Simulation summary

| compound | space group | theory | result |
|---|---|---|---|
| Cs<sub>4</sub>Ag<sub>2</sub>BiSb | Amm2, orthorhombic | r2SCAN+rVV10 | avg. Bader vol. (Cs) 41.3 Å^3; avg. Bader vol. (Ag) 34.2 Å^3; avg. Bader vol. (Bi) 51.3 Å^3; avg. Bader vol. (Sb) 48.6 Å^3 |
| CaLaMnSnO6 | P1 | r2SCAN+U | avg. Bader vol. (Ca) 11.8 Å^3; avg. Bader vol. (La) 17.5 Å^3; avg. Bader vol. (Mn) 7.9 Å^3; avg. Bader vol. (Sn) 9.6 Å^3; avg. Bader vol. (O) 13.0 Å^3 |